First-principles data

MACE-MPA-0+D3(BJ) (machine-learned potential) predicts that IrPS3Se [C2/m] has a lowest q = 0 optical phonon frequency ν_opt (minus sign if imaginary) of 67.71 cm⁻¹.
r²SCAN+SOC gives the In4Mg4Ba5 (101) surface [C2/m] (9.4 Å thick layer) (remark: doubtful: it includes the strain energy of another functional's geometry) a surface energy of 0.5 J/m^2.
DFT (PBEsol) gives Zn7BeTe8 [Amm2] an incompressibility of 51 GPa.
r2SCAN meta-GGA predicts that Ge-site Sb in MgPt7Ge2Bi2 [Fmmm] (1 out of 4) has a substitutional energy of -0.1 eV.
DFT (PBEsol) gives Sc-site Ti (site 1 of 3) in Rh4ZrSc5 [P4/mmm] (1 out of 20) a near-Fermi-level density of states (DOS, window half-width ≈ 0.4 eV) of 0.721 states/eV per atom.
BEEF-vdW predicts that Sc4La4Ge4CN [Cmmm] has a near-Fermi-level density of states (DOS, window half-width ≈ 0.4 eV) of 0.549 states/eV per atom.
r2SCAN meta-GGA gives the (100) surface of YTi2Al4 [I4/mmm] (6.8 Å film) a work function Φ of 4.4 eV.
r2SCAN meta-GGA predicts that neutral In on the Nb site in a sheet of NbInO3 (30-atom cell, chemical potentials of the pure elements) has a formation enthalpy of 5.8 eV.
DFT (PBEsol) gives a neutral Si vacancy (site 5 of 5) in Sn3Ge4Si5 [Pm] (24-atom simulation cell) a near-Fermi-level density of states (DOS, window half-width ≈ 0.4 eV) of 0.238 states/eV per atom.
SevenNet-0 (machine-learned potential) predicts that BeRbF3 [P2_12_12_1] has a heat of formation of -3.1 eV/atom.
DFT (PBEsol) predicts that a neutral Ge vacancy (site 8 of 8) in ordered Sn0.1875Si0.3125Ge0.5 [R3m] (48-atom simulation cell) (remark: doubtful: it relaxed to a cell whose proportions differ from the given one's by over 8%) has a near-Fermi-level density of states (DOS, window half-width ≈ 0.4 eV) of 0.155 states/eV per atom.
r2SCAN meta-GGA gives the (110) surface of TaNbMoCr [F-43m] (8.9 Å film) a mean nearest-neighbor separation of 2.643 Å, a separation of the film's two opposite outermost atomic planes of 6.646 Å and a smallest interatomic separation of 2.601 Å.
HSE06 hybrid DFT gives B-site Al in Co2ZrBSi [I4mm] (1 out of 5) a substitutional energy of 1.0 eV.
HSE06 hybrid DFT predicts that a neutral Cl vacancy in cubic perovskite TlMnCl3 [Pm-3m] (30-atom cell, from the pure elements) (remark: doubtful: it includes the strain energy of another functional's geometry) has a formation enthalpy of 4.0 eV.
MACE-MPA-0 (machine-learned potential) gives NiAgAl3 [R3m] an incompressibility of 95 GPa.
DFT-LDA predicts that Pd9Ta2Mg [P4/mmm] has a near-Fermi-level density of states (DOS, window half-width ≈ 0.4 eV) of 0.490 states/eV per atom.